Q: What does r²SCAN give for β-DyAl3?
A: The ΔH_f is -0.47 eV/atom.

Task: estimate the r²SCAN+rVV10 result for C11H11ClN5O7Re (P-1).
Answer: ΔH_f -0.22 eV/atom

Q: What does r²SCAN give for Sc2MnInC (P4/mmm)?
A: The ΔH_f is -0.60 eV/atom.

Task: estimate the r²SCAN+rVV10 result for Cs3ThU3Se8 (R-3m).
Answer: ΔH_f -1.70 eV/atom

Q: What does r²SCAN+rVV10 give for BaCaMgTe3 (Cmcm)?
A: The ΔH_f is -1.67 eV/atom.

Q: What does r²SCAN+rVV10 give for Y8Ge3PSe3 (R-3m)?
A: The ΔH_f is -1.54 eV/atom.

Task: estimate the r²SCAN+U result for Fe2PdO5 (C2/c).
Answer: ΔH_f -1.26 eV/atom

Task: estimate the r²SCAN result for Ac2Mg6Si3 (P-62m).
Answer: ΔH_f -0.37 eV/atom

Task: estimate the r²SCAN+rVV10 result for Ba2In2Bi3 (C2/m).
Answer: ΔH_f -0.70 eV/atom

Task: estimate the r²SCAN+rVV10 result for C14H10CdN6O6 (C2/c).
Answer: ΔH_f -0.13 eV/atom

Task: estimate the r²SCAN+rVV10 result for C8H10O8 (P21/c).
Answer: ΔH_f -0.75 eV/atom

Q: What does r²SCAN give for Ba3EuRu2O9 (P63/mmc)?
A: The ΔH_f is -2.39 eV/atom.

Q: What does r²SCAN give for Ta10Ga6C (P-31m)?
A: The ΔH_f is -0.43 eV/atom.

Task: estimate the r²SCAN+rVV10 result for Rb2UPuS4 (P2/m).
Answer: ΔH_f -1.86 eV/atom

Task: estimate the r²SCAN result for PdSi3As2 (P1).
Answer: ΔH_f -0.17 eV/atom

Q: What does r²SCAN+rVV10 give for Ba2ErNpS6 (P21/c)?
A: The ΔH_f is -2.17 eV/atom.

Q: What does r²SCAN give for La3Cu2Zn (P4/mmm)?
A: The ΔH_f is -0.18 eV/atom.

Task: estimate the r²SCAN result for LuPtSi (Pnma).
Answer: ΔH_f -1.27 eV/atom

Q: What does r²SCAN+rVV10 give for Au3Bi2Sb (Cmcm)?
A: The ΔH_f is 0.00 eV/atom.

Task: estimate the r²SCAN result for TiSn (Pnma).
Answer: ΔH_f -0.19 eV/atom

Task: estimate the r²SCAN result for Y2ScRu3 (Cmmm).
Answer: ΔH_f -0.35 eV/atom

Q: What does r²SCAN give for YHfPd2 (P4/mmm)?
A: The ΔH_f is -0.75 eV/atom.

Task: estimate the r²SCAN+rVV10 result for RbLiNpCl6 (P-31c).
Answer: ΔH_f -2.23 eV/atom

Task: estimate the r²SCAN result for Ag2CuP2O7 (C2/c).
Answer: ΔH_f -1.61 eV/atom

Q: What does r²SCAN+rVV10 give for Ba3Sr3Sb4As2 (P-62m)?
A: The ΔH_f is -1.20 eV/atom.

Q: What does r²SCAN give for Ca3CdF8 (Pm-3m)?
A: The ΔH_f is -3.81 eV/atom.

Task: estimate the r²SCAN+rVV10 result for LiTlTcBr6 (P-31c).
Answer: ΔH_f -0.91 eV/atom

Q: What does r²SCAN give for CrRh2O6 (P42/mnm)?
A: The ΔH_f is -1.37 eV/atom.

Q: What does r²SCAN+rVV10 give for K2CdZr3S8 (R3m)?
A: The ΔH_f is -1.62 eV/atom.

Task: estimate the r²SCAN result for Nb4Ru7Ge6 (Im-3m).
Answer: ΔH_f -0.33 eV/atom

Q: What does r²SCAN+U give for CsRb2Mo3F12 (R-3m)?
A: The ΔH_f is -2.89 eV/atom.

Task: estimate the r²SCAN result for Ti3VGa2 (P-3m1).
Answer: ΔH_f -0.45 eV/atom